Computed values

formula	space group	system	theory	remark	result
W	#229	randomly distributed substitutional S on W sites, 12.0 per 100 lattice sites	GGA-PBEsol	not fully relaxed	typical distance from S to the nearest S 3.06 Å; typical distance from S to the nearest W 2.39 Å; typical distance from W to the nearest W 2.67 Å
Mo	Im-3m	randomly placed S atoms on Mo sites, 3.0 per 100 lattice sites	GGA-PBEsol	-	typical distance from S to the nearest S 5.09 Å; typical distance from S to the nearest Mo 2.52 Å; typical distance from Mo to the nearest Mo 2.68 Å